{"compound": "Mg4La4Bi3SbO2", "space_group": "Amm2", "method": "DFT (r2SCAN)", "formation energy per atom [eV atom⁻¹]": -1.40}
{"compound": "K2YO6I (110) surface", "space_group": "#225", "system": "8.7 Å thick film", "method": "DFT (PBEsol)", "calculated minimum direct band gap [eV]": 1.300}